Computed values

| compound | symmetry | theory | T_c (anisotropic Eliashberg, r2SCAN) [K] |
|---|---|---|---|
| Cs6KPt | C2/c | anisotropic Eliashberg theory in r²SCAN | 0.0 |
| Y2Ir3Si | #166 | anisotropic Eliashberg theory in r²SCAN | 2.8 |